Within r2SCAN+rVV10, the band of the bend of OH bonded to Si (mixed with the Si-O stretch of OH bonded to Si; motion of the slab's own bonds; the 5th highest in wavenumber of 6 such; one mode per cell) at the reacting site before the step Si-O-H* + HfCl4 → Si-O-HfCl3* + HCl (earlier: SiCl4 binds at O-H and loses Cl as HCl, then H2O replaces the grafted group's Cl with OH, releasing HCl (three times)) on OH-terminated α-cristobalite SiO2(101) with 4.9 single Si-OH groups per nm² (A_cell = 1.6 nm²) (remark: such values missed their lab check in r2SCAN+rVV10) is found to have a harmonic vibrational frequency of 960 cm^-1.